Calculations on Si on Al's site in α-Al2O3 (R-3c) (charge -1, no free-carrier scattering, averaged over directions) with PBEsol (partly with r2SCAN force constants) + T-matrix and Boltzmann transport (remark: the same calculation in r2SCAN missed its lab check on dopants that give free carriers; the defect's scattering is probably a little low; rough, as a distortion around the defect is nearly unstable) yield a lattice thermal conductivity at room temperature for a defect concentration of 1 × 10¹⁷ cm⁻³ of 36.4 W/(m·K), a κL at room temperature with 1 × 10¹⁸ defects/cm³ of 36.0 W/(m·K), a lattice thermal conductivity at room temperature for a defect concentration of 1 × 10¹⁹ cm⁻³ of 33.3 W/(m·K), a κph (T = 300 K, N_def = 1 × 10²⁰ cm⁻³) of 23.1 W/(m·K) and a phononic thermal conductivity at room temperature with 1 × 10²¹ defects per cubic centimetre of 9.16 W/(m·K). Calculations on the gas-phase dissociative electron attachment e⁻ + GeH(NMe2)2 → Ge(NMe2)2⁻ + H with r2SCAN-D4//ωB97X-D3(BJ) (remark: not checked against measurements) yield an Eth (thermochemical, 0 K) of 1.26 eV.